trigonal LuCoTeSe (11-20) surface (P3m1), 5.6 Å film by revPBE => average DOS within approximately ±0.2 eV of the Fermi level 0.923 states/eV per atom